1. Ba3P2O2S6 (space group P-3m1): DFT (PBEsol) lowest zone-centre optic mode frequency (negative when imaginary) -37.62 cm^-1, average high-frequency dielectric constant 4.680, static refractive index n(0) averaged over directions 2.163
2. Rb2MnI5Br (space group I4mm): HSE03 density of states within about 0.2 eV of the Fermi energy 0.237 states/eV per atom, DOS spin polarization near E_F 58.16 %, maximum spin magnetic moment on a single atom 3.983 μ_B
3. Ag3AlGa2O6 (space group C2/m): hybrid DFT (HSE06) enthalpy of formation -1.43 eV atom⁻¹
4. TiHfNi (space group Fmmm): DFT (r2SCAN) density 9.751 g cm⁻³, mean nearest-neighbor separation 2.607 Å, cell parameter a 5.049 Å, lattice parameter b 8.490 Å, c-axis length 9.059 Å, mean Hf-site bond distance (CN = 15) 3.029 Å
5. ordered Mg0.25Cd0.5Zn0.25O (space group Pm): PBE0-1/3 G_H 33.60 GPa, Hill-averaged Young's modulus 92.42 GPa, Voigt-Reuss-Hill Poisson ratio ν_VRH 0.375, speed of sound (longitudinal, polycrystalline) 5.435 km s⁻¹, transverse acoustic velocity v_T in polycrystalline form 2.427 km s⁻¹, Debye temperature from elastic constants 340.1 K
6. Hg2Zn3S2Se3 (space group R3m): hybrid DFT (HSE06) calculated VBM–CBM gap 0.87 eV
7. MgZn4HgSe4Te2 (space group Cm): SevenNet-l3i5 (machine-learned potential) G_H 17.22 GPa, Hill-averaged Young's modulus 46.03 GPa, highest zone-center phonon frequency of the computed cell 245.3 cm^-1, enthalpy of mixing ΔH_mix from the P31m end members MgZn5Se4Te2 and MgHg5Se4Te2 7.016 meV per atom, Voigt-Reuss-Hill Poisson ratio ν_VRH 0.337, speed of sound (longitudinal, polycrystalline) 3.616 km s⁻¹
8. ordered Ga2SeTe0.5S1.5 (space group P1): DFT (PBEsol) hole effective mass (harmonic mean over directions) 0.752 m_e, G_H 20.46 GPa, Hill-averaged Young's modulus 50.64 GPa, highest zone-center phonon frequency of the computed cell 322.8 cm^-1, enthalpy of mixing ΔH_mix from the Imm2 end members Ga2SeTe2 and Ga2SeS2 19.24 meV per atom, Voigt-Reuss-Hill Poisson ratio ν_VRH 0.237
9. VNIBr3 (space group P-1): r²SCAN+D3(BJ) (remark: doubtful: it relaxed to a cell whose proportions differ from the given one's by over 8%; without LO-TO splitting) highest Γ-point phonon frequency 1061 cm^-1
10. K2InScS4 (space group P-3m1): PET-MAD-S 1.6 (machine-learned potential) volume 23.5 Å3/atom
11. La4N3 (space group Pm-3m), at the lattice parameters of Y4N3: SCAN+rVV10 calculated VBM–CBM gap 0.00 eV
12. Ca6AlPbO2 (space group Fm-3m): DFT (PBEsol) volume 22.0 Å3/atom